glassy SiO2 of low density, one HF molecule, at one cell's bottleneck, in a ring of 11 Si and 11 O atoms, centred 2.77 Å from the nearest atom of the undisturbed glass, closest contact H to O 1.93 Å; PBE0-D3(BJ) on r²SCAN+rVV10 geometries (remark: not checked against measurements; the glass is a bond-switching model; one of the path's saddles is unconfirmed, so the barrier may be too low; a lower path may be missing); permeation barrier (highest point on the lowest-barrier path through the glass, relative to the free gas) -0.20 eV; activation energy for diffusion, from the most stable site to the top of the easiest path through the glass 0.21 eV